Within harmonic transition-state theory on optB88-vdW//rev-vdW-DF2, the bond-breaking step that turns adsorbed Ru(OH) into adsorbed RuO plus hydrogen adatom on Al/Ru-terminated RuAl(110) (remark: the same calculation in rev-vdW-DF2 missed its lab check on barriers) is found to have a base-10 logarithm of the forward reaction rate constant in s⁻¹ at 200 °C of 1.8, a base-10 logarithm of the forward reaction rate constant in s⁻¹ at 300 °C of 3.6, a base-10 logarithm of the forward reaction rate constant in s⁻¹ at 400 °C of 4.8 and a log10(k_rev/s⁻¹) at 300 °C, per site at unit coverages of 3.5.
the decomposition (CH3)2NNH2* → N(CH3)2* + NH2* at 1.3 PhEt nm⁻² precoverage on Ru(0001) (1.59 nm² cell, PhEt: ethylbenzene) was studied in harmonic transition-state theory on r²SCAN+rVV10//rev-vdW-DF2 (remark: the same calculation in rev-vdW-DF2 missed its lab check on clean surfaces' barriers; may be too fast, as any rise to the separated fragments isn't counted), where its base-10 logarithm of the forward reaction rate constant in s⁻¹ at 200 °C equals 9.4, its base-10 logarithm of the forward reaction rate constant in s⁻¹ at 300 °C equals 10.1 and its base-10 logarithm of the forward reaction rate constant in s⁻¹ at 400 °C equals 10.6.
the reaction Pt(CH2CHCH2)2* + H* → Pt(CH2CHCH2)* + CH3CHCH2* on the Pt(111) surface was studied in harmonic transition-state theory on RPBE//rev-vdW-DF2 (remark: the saddle is only one stage's, and another may be higher; DFT didn't follow the whole path), where its log₁₀(k1/s⁻¹), forward step, per site with θ = 1 for each adsorbed reactant, T = 200 °C equals 4.1, its log₁₀(k1/s⁻¹), forward step, per site with θ = 1 for each adsorbed reactant, T = 300 °C equals 5.8, its log₁₀(k1/s⁻¹), forward step, per site with θ = 1 for each adsorbed reactant, T = 400 °C equals 7.1 and its log10(k_rev/s⁻¹) at 300 °C, per site at unit coverages equals 2.8.
Within harmonic transition-state theory on rev-vdW-DF2, the reaction Hf(cyclo[CCHCHCHCH])Cl* → HfCl* + cyclo[CCHCHCHCH]* on Hf/N-terminated HfN(100) (remark: this method missed its lab check on barriers; the saddle is mainly another motion than the bond's breaking) is found to have a base-10 logarithm of the forward reaction rate constant in s⁻¹ at 200 °C of -10.5, a base-10 logarithm of the forward reaction rate constant in s⁻¹ at 300 °C of -6.3, a base-10 logarithm of the forward reaction rate constant in s⁻¹ at 400 °C of -3.4 and a log10(k_rev/s⁻¹) at 300 °C, per site at unit coverages of 9.2.